AlGa$_3$S$_4$Br$_4$ [Cm]; EV93; mean electronic relative permittivity 3.962; long-wavelength refractive index (mean over directions) 1.990
Cu$_2$InAlO$_4$ [P2/m]; PBEsol (remark: doubtful); mean electronic relative permittivity 5.496; long-wavelength refractive index (mean over directions) 2.344
C12H10Cl2CdN2O4 [P-1]; r2SCAN; mean electronic relative permittivity 2.917; long-wavelength refractive index (mean over directions) 1.708
NaTaF$_6$ [P4$_2$/mcm]; r2SCAN; mean electronic relative permittivity 2.107; long-wavelength refractive index (mean over directions) 1.452; birefringence (extraordinary less ordinary index) 0.006